amorphous Hf61Si24Zr15 oxynitride with 23% N was studied in r2SCAN+rVV10 (remark: a learned potential made the glass), where its electronic contribution to the dielectric constant equals 4.52 and its zero-frequency dielectric constant equals 18.9.

amorphous Hf68Al17Si15 oxynitride with 50% N was studied in r2SCAN+rVV10 (remark: a learned potential made the glass), where its electronic contribution to the dielectric constant equals 5.18 and its zero-frequency dielectric constant equals 19.0.

Within r2SCAN+rVV10, glassy B0.4O0.6 (remark: a learned potential made the glass) is found to have an electronic contribution to the dielectric constant of 2.17 and a zero-frequency dielectric constant of 3.33.

Within r2SCAN+rVV10, glassy Ge28S19Se53 (remark: a learned potential made the glass) is found to have an electronic contribution to the dielectric constant of 5.50 and a zero-frequency dielectric constant of 7.26.

Within r2SCAN+rVV10, glassy La2O3-TiO2 (36.1 mol% La2O3, balance TiO2) (remark: a learned potential made the glass) is found to have an electronic contribution to the dielectric constant of 4.52 and a zero-frequency dielectric constant of 24.9.

Within r2SCAN+rVV10, glassy Al2O3-SiO2-BaO (30.2 mol% BaO and 25.8 mol% Al2O3, balance SiO2) (remark: a learned potential made the glass) is found to have an electronic contribution to the dielectric constant of 2.64 and a zero-frequency dielectric constant of 8.72.

Within r2SCAN+rVV10, glassy Al2O3-HfO2 (48.1 mol% Al2O3, balance HfO2) (remark: a learned potential made the glass) is found to have an electronic contribution to the dielectric constant of 3.42 and a zero-frequency dielectric constant of 12.5.

glassy PbO-ZrO2 (50 mol% ZrO2, balance PbO) was studied in r2SCAN+rVV10 (remark: a learned potential made the glass), where its electronic contribution to the dielectric constant equals 4.75 and its zero-frequency dielectric constant equals 22.2.

Within r2SCAN+rVV10, glassy ZrO2-Al2O3-Ta2O5 (23.5 mol% Al2O3 and 7.2 mol% Ta2O5, balance ZrO2) (remark: a learned potential made the glass) is found to have an electronic contribution to the dielectric constant of 4.08 and a zero-frequency dielectric constant of 18.5.

Within r2SCAN+rVV10, glassy ZrO2/ZnO/In2O3-doped SnO2 (11.5 mol% ZrO2, 5.2 mol% ZnO and 4.7 mol% In2O3) (remark: a learned potential made the glass) is found to have an electronic contribution to the dielectric constant of 4.27 and a zero-frequency dielectric constant of 15.0.

amorphous Si92Ca8 oxynitride with 76% N was studied in r2SCAN+rVV10 (remark: a learned potential made the glass), where its electronic contribution to the dielectric constant equals 3.71 and its zero-frequency dielectric constant equals 8.70.

Within r2SCAN+rVV10, amorphous As21Ge15Te64 (remark: a learned potential made the glass) is found to have an electronic contribution to the dielectric constant of 15.4 and a zero-frequency dielectric constant of 24.3.

Within r2SCAN+rVV10, glassy ZnO-Al2O3-GeO2-In2O3 (18 mol% GeO2, 15 mol% Al2O3 and 4.8 mol% In2O3, balance ZnO) (remark: a learned potential made the glass) is found to have an electronic contribution to the dielectric constant of 3.46 and a zero-frequency dielectric constant of 11.4.

Within r2SCAN+rVV10, amorphous Sn14As5Se72Te9 (remark: a learned potential made the glass) is found to have an electronic contribution to the dielectric constant of 8.80 and a zero-frequency dielectric constant of 13.0.

glassy Ga2O3-SnO2-In2O3-WO3 (32.6 mol% Ga2O3, 18.9 mol% In2O3 and 9.1 mol% WO3, balance SnO2) was studied in r2SCAN+rVV10 (remark: a learned potential made the glass), where its electronic contribution to the dielectric constant equals 4.05 and its zero-frequency dielectric constant equals 15.0.

glassy Si0.93Zr0.07OxNy (N/(N+O) = 0.87) was studied in r2SCAN+rVV10 (remark: a learned potential made the glass), where its electronic contribution to the dielectric constant equals 4.12 and its zero-frequency dielectric constant equals 8.98.